Calculated properties

Formula  Space group  System  Theory  Remark  Result
orthorhombic ZrMnPt2  Pmmm, #47  -0.5% biaxial strain in the (001) plane  DFT (PBEsol)  not the ground state  average DOS within approximately ±0.4 eV of the Fermi level 0.851 states/eV per atom; largest single-site spin moment (m_max) 2.631 μ_B; energy relative to the unstrained structure 0.587 meV per atom; average in-plane stress (σ_xx + σ_yy)/2 (tensile > 0) -1.191 GPa
tetragonal MgSn3N4  I4/mmm, #139  -  MACE-MPA-0 (machine-learned potential)  -  lowest optical phonon frequency at Γ (imaginary shown as negative) 81.50 cm-1
trigonal KV2Br6  P-31m, #162  no spin  SOGGA  doubtful: it includes the strain energy of another functional's geometry  ΔE with respect to the FM-initialized state 826.5 meV per V atom
Ti3O  P-31c  -  DFT (PBEsol)  -  calculated energy band gap 0.00 eV
Li7Au2  P-31m  -  DFT (PBEsol)  -  ΔH_f -0.25 eV/atom
CdSn3Se4  R-3m  -  PET-OMAD-S (machine-learned potential)  -  ΔH_f -0.45 eV/atom
monoclinic InGa5P2As4  Pm, #6  +2.4% biaxial strain in the (001) plane, other dimensions held  DFT (PBEsol)  -  energy relative to the unstrained structure 13.43 meV per atom; average in-plane stress (σ_xx + σ_yy)/2 (tensile > 0) 3.733 GPa
tetragonal Ag2CuGeSe4  I-4, #82  -  SevenNet-l3i5 (machine-learned potential)  -  ΔH_f -0.19 eV/atom
monoclinic Sr2SnH8  C2/m, #12  -1% biaxial strain in the (001) plane  DFT (PBEsol)  -  energy relative to the unstrained structure 0.838 meV per atom; average in-plane stress (σ_xx + σ_yy)/2 (tensile > 0) -0.640 GPa
tetragonal LaTiAl2O6  P4/mmm, #123  -  r2SCAN+SOC  -  average DOS within approximately ±0.2 eV of the Fermi level 0.132 states/eV per atom; largest single-site spin moment (m_max) 1.030 μ_B; largest absolute orbital contribution to an atom's magnetic moment 0.020 μ_B
monoclinic Cd3Hg2Se2Te3  Cm, #8  -  Stillinger-Weber (force field)  -  isotropic shear modulus μ (Hill approximation) 19.96 GPa; Hill-averaged Young's modulus 52.34 GPa; second-order elastic constant C11 75.24 GPa; second-order elastic constant C12 33.06 GPa; second-order elastic constant C13 30.20 GPa; second-order elastic constant C33 78.19 GPa
orthorhombic Mn3P  Cmcm, #63  -  DFT (PBEsol)  -  net magnetization 0.34 Bohr magnetons per atom
cubic Pd7Cd  Fm-3m, #225  -  hybrid DFT (HSE06)  -  volume 15.4 Å^3/atom
monoclinic Ag3BiSe4  Pc, #7  -  hybrid DFT (HSE06)  doubtful: it includes the strain energy of another functional's geometry  relative energy vs. I-42m ordering 67.68 meV per atom
cubic ScHfIrCo  F-43m, #216  -2% biaxial strain in the (110) plane  r2SCAN+SOC  -  net magnetization 0.26 Bohr magnetons per atom
trigonal LiAcFeH6  P3m1, #156  -  mBEEF  -  ΔH_f -0.43 eV/atom